Calculated properties

- TiV₃Al₂C₂ in No. 156, Ga atom occupying an Al lattice site (Ga_Al) (next to 6 Al and 6 V), 1 out of 8: PBEsol substitutional energy -0.09 eV
- In₃Ga₄P₅As₂ in No. 8, Si atom occupying an As lattice site (SiAs) (next to 3 Ga and 1 In), 1 out of 4: SevenNet-l3i5+D3(BJ) (machine-learned potential) substitutional energy 1.08 eV
- WVS₃Se in No. 156, Sb atom occupying a vanadium lattice site (Sb_V), 1 out of 4: PBE+D3(BJ) substitutional energy 4.23 eV
- CuC2N2S2, Li substituting for Cu in a sheet, 1 in 5: LDA substitutional energy -1.63 eV
- KRb₂Au₃Sb₂ in No. 166, Ba atom occupying a K lattice site (BaK), 1 out of 4: PET-MAD-S 1.6 (machine-learned potential) substitutional energy -0.80 eV
- NbSSe in No. 164, Cl atom occupying a Se lattice site (ClSe), 1 out of 8: PET-OMat-S (machine-learned potential) (remark: doubtful: it includes the strain energy of another functional's geometry) substitutional energy -1.12 eV
- SiGe in P3m1, P substituting for Ge (site 1 of 3), 1 in 12: PBEsol (remark: doubtful) substitutional energy 0.20 eV
- GeSi3 in P-4m2, B substituting for Si (next to 4 Si), 1 in 24: LDA (remark: doubtful: it includes the strain energy of another functional's geometry) substitutional energy 0.56 eV
- dilithium peroxide in No. 189, Cl atom occupying an O lattice site (ClO) (site 2 of 2), 1 out of 18: MACE-MPA-0 (machine-learned potential) substitutional energy 0.23 eV
- NbWSe₃Te in No. 156, Bi atom occupying a Nb lattice site (BiNb), 1 out of 4: r²SCAN (remark: doubtful: it includes the strain energy of another functional's geometry) substitutional energy 4.04 eV
- NbTi₃C₄ in No. 166, Cl atom occupying a C lattice site (ClC) (next to 6 Ti), 1 out of 16: SCAN (remark: doubtful: it includes the strain energy of another functional's geometry) substitutional energy 0.88 eV
- Ba₂IrO₄ in No. 139, N atom occupying an O lattice site (NO) (next to 1 Ir), 1 out of 20: PBE (remark: doubtful: it includes the strain energy of another functional's geometry) substitutional energy 3.79 eV
- Mg₂SSe in No. 12, Br atom occupying a S lattice site (BrS), in-plane biaxial strain of -2.4%, (112̄0) orientation (pseudocubic {110}), 1-in-9 substitution: PET-OMat-S (machine-learned potential) substitutional energy 1.26 eV
- Al4P2AsSb in P-42m, Ge substituting for P, 1 in 8: SevenNet-0 (machine-learned potential) substitutional energy 1.25 eV
- MgZn3O4 in P3m1, Cd substituting for Mg, 1 in 4: PET-OMat-S (machine-learned potential) substitutional energy 3.51 eV
- GaAl2As3 in P3m1, In substituting for Ga (site 2 of 2), 1 in 8: PBE substitutional energy 0.35 eV
- Y₂Sc₂AlN₅ in No. 160, Sr atom occupying an Y lattice site (SrY) (site 1 of 2), 1 out of 6: PBEsol substitutional energy 3.93 eV
- PtNiSi in Imm2, Pd substituting for Ni, under +3% of biaxial strain in the (110) plane, 1 in 8: MACE-MPA-0 (machine-learned potential) substitutional energy -0.18 eV
- WMoS₄ in No. 187, Cr atom occupying a W lattice site (CrW), 1 out of 4: PBE+D3(BJ) (remark: doubtful) substitutional energy 0.58 eV
- GaAlN2 in Pm, C substituting for N (site 6 of 6), 1 in 12: MACE-MPA-0 (machine-learned potential) substitutional energy 2.56 eV
- Co₂Al₅ in No. 194, Si atom occupying an Al lattice site (SiAl) (next to 10 Al and 3 Co), 1 out of 20: PBEsol substitutional energy 0.27 eV
- KBa₂AsBr₂ in No. 38, Lu atom occupying a Ba lattice site (LuBa), 1 out of 8: PBE substitutional energy 1.42 eV
- Sn₂PtSe₆ in No. 164, Ga atom occupying a Sn lattice site (GaSn), 1 out of 8: PBE+D3(BJ) (remark: doubtful) substitutional energy -0.02 eV
- W4SSe7 in Pm, P substituting for Se (site 2 of 7), 1 in 14: rVV10 substitutional energy 1.04 eV
- cubic Laves phase NbCr₂, Mo atom occupying a Cr lattice site (MoCr), 1 out of 16: PBE substitutional energy 0.33 eV
- GeSi₃C₄ in No. 156, As atom occupying a C lattice site (AsC) (site 1 of 4), 1 out of 16: LDA (remark: doubtful: it includes the strain energy of another functional's geometry) substitutional energy 3.73 eV
- anatase-type zirconium(IV) oxide in No. 141, Ti atom occupying a Zr lattice site (TiZr), 1 out of 10: PBEsol substitutional energy 1.30 eV
- CdHg₃Se₄ in No. 111, Ga atom occupying a Hg lattice site (GaHg) (site 2 of 2), (001)-oriented, in-plane biaxial strain of -0.5%, 1 of 12 sites doped: LDA (remark: doubtful: it includes the strain energy of another functional's geometry) substitutional energy -0.36 eV
- NbSiAs in No. 129, Al atom occupying an As lattice site (AlAs), 1 out of 8: PBEsol substitutional energy 0.86 eV
- ScLiSn in F-43m, Cd substituting for Li, 1 in 8: PET-OMAD-S (machine-learned potential) substitutional energy 0.25 eV
- Li2CdPb in Fm-3m, Al substituting for Cd, 1 in 8: SevenNet-l3i5 (machine-learned potential) substitutional energy 0.54 eV
- rhombohedral alite (C3S), Cl atom occupying an O lattice site (ClO) (site 6 of 9), 1 out of 15: r²SCAN substitutional energy 5.02 eV